DFT results

ordered Mg$_{0.25}$Cd$_{0.25}$Zn$_{0.5}$Se (P3m1, trigonal), neutral cadmium antisite on the magnesium site, 32-atom cell, from the pure elements / PET-MAD-S 1.6 (machine-learned potential) / formation energy E$_f$ 1.46 eV
Fe$_2$Sr$_2$OSe$_2$F$_2$ (I4/mmm, tetragonal), neutral strontium-site vacancy, 36-atom cell, from the pure elements / PBEsol / formation energy E$_f$ 4.88 eV
Cu$_2$AuMg (P4/mmm, tetragonal), neutral gold-site vacancy, 32-atom cell, from the pure elements / r2SCAN-L (remark: doubtful: it includes the strain energy of another functional's geometry) / formation energy E$_f$ 1.31 eV
K2P3 (Fmmm), neutral P interstitial, 30-atom cell, P-rich / HSE06 / formation energy E$_f$ 1.15 eV
Ca2Cu3ZnGe4 (P-4m2), neutral Cu vacancy (4-fold site), 30-atom cell, from the pure elements / PET-OMat-S (machine-learned potential) / formation energy E$_f$ 1.00 eV
Sn$_2$AlBa$_3$O$_9$ (P$\bar{3}$m1, trigonal), neutral tin-site vacancy, 30-atom cell, from the pure elements / r2SCAN+SOC (remark: doubtful: it includes the strain energy of another functional's geometry) / formation energy E$_f$ 11.48 eV
TeBr$_4$ (C2/c, monoclinic), neutral bromine-site vacancy (2-fold site), 30-atom cell, Te-rich / r2SCAN+rVV10 (remark: doubtful: it includes the strain energy of another functional's geometry) / formation energy E$_f$ 1.01 eV
In$_2$Mg$_3$Ca$_3$ (P$\bar{6}$2m, hexagonal), neutral magnesium antisite on the indium site, 24-atom cell, from the pure elements / PBEsol / formation energy E$_f$ 0.96 eV
AlSc$_2$Y$_3$N$_6$ (C2/m, monoclinic), neutral scandium antisite on the yttrium site (site 2 of 2), 36-atom cell, from the pure elements / r2SCAN+D3(BJ)-ATM / formation energy E$_f$ -0.54 eV
TiTaCo2Al4 (P4mm), neutral Ti vacancy, 32-atom cell, from the pure elements / r2SCAN+rVV10 / formation energy E$_f$ 3.20 eV
Sn$_3$Ge$_9$Si$_2$ (P1, triclinic), neutral silicon-site vacancy (site 2 of 2), 28-atom cell, from the pure elements / LDA (remark: doubtful: it includes the strain energy of another functional's geometry) / formation energy E$_f$ 1.62 eV
Ga$_2$Mg$_3$GeO$_8$ (Cm, monoclinic), neutral oxygen-site vacancy (site 4 of 8), 28-atom cell, from the pure elements / r2SCAN / formation energy E$_f$ 6.02 eV
Pb4SSeTe2 (P2/m), neutral Pb vacancy (next to 2 S, 1 Se and 3 Te), 32-atom cell, from the pure elements / PBEsol / formation energy E$_f$ 2.22 eV
In$_2$Se$_5$ (I4/m, tetragonal), neutral selenium-site vacancy (3-fold site), 28-atom cell, In-rich / mBEEF (remark: doubtful: it includes the strain energy of another functional's geometry) / formation energy E$_f$ 0.35 eV
Cr2 Mo1 O6 V1 (R3), neutral missing vanadium atom, 40-atom cell, chemical potentials of the pure elements / HSE06 (remark: doubtful: it includes the strain energy of another functional's geometry) / formation energy E$_f$ 4.62 eV
ordered GaTe$_{0.375}$Se$_{0.375}$S$_{0.25}$ (Cm, monoclinic), neutral sulfur-site vacancy (site 1 of 2), 32-atom cell, from the pure elements / LDA (remark: doubtful: it includes the strain energy of another functional's geometry) / formation energy E$_f$ 3.18 eV